Calculated properties

Crystal & Symmetry & Theory & Volume [Å³ per atom] \\
\hline
Hf2SiGeO8 & Cmmm & r²SCAN & 10.5 \\
PtAg3Cu4 & Cm & GGA-PBEsol & 13.9 \\